YbFCl (P4/nmm) (at 6 GPa) was studied in hybrid DFT (HSE06), where its median optical transition energy equals 12.57 eV.